Computed values

P6_3mc GaN with a substitutional Zn_Ga concentration of 9.2×10²⁰ cm⁻³ (2.08% of Ga sites), periodic array of neutral dopants, at the undoped r2SCAN lattice, no spin-orbit coupling; DFT-r2SCAN (remark: the same calculation in HSE06 missed its lab check); m*_opt along c (rigid-band model of the undoped host at the same hole density) 1.48 m_e; optical mass m*_opt normal to c (undoped host, rigid bands, same hole concentration) 1.44 m_e